Simulation summary

crystal  symmetry  theory  bulk modulus B<sub>0</sub> [GPa]
InBa<sub>2</sub>O<sub>3</sub>Br  P4/nmm  r²SCAN  56